Calculated properties

compound; theory; shortest bond from adsorbate F to surface Ir [Å]
atomic F adsorbed on Ir(100); rev-vdW-DF2; 2.13